{"formula": "PdTa2O6", "sg": "No. 136", "xc": "DFT-r2SCAN", "mass density [g/cc]": 8.62, "cohesive energy Ec [eV atom⁻¹]": 6.57}
{"formula": "Tl3PS4", "sg": "No. 217", "xc": "r2SCAN+rVV10", "mass density [g/cc]": 5.98, "decomposition energy (negative if stable) [meV per atom]": 54, "cohesive energy Ec [eV atom⁻¹]": 3.32, "measured": "Tl3PS4 (K3PS4 type, Pnma): density = 6.04 g/cm³ (X-ray density, X-ray diffraction)"}
{"formula": "YAsO4", "sg": "P4/nbm", "xc": "DFT-r2SCAN", "ΔEf [eV atom⁻¹]": -2.56}
{"formula": "ordered YBr0.5Cl2.5", "sg": "No. 6", "xc": "r2SCAN+rVV10", "mass density [g/cc]": 3.70, "decomposition energy (negative if stable) [meV per atom]": 9, "cohesive energy Ec [eV atom⁻¹]": 4.68}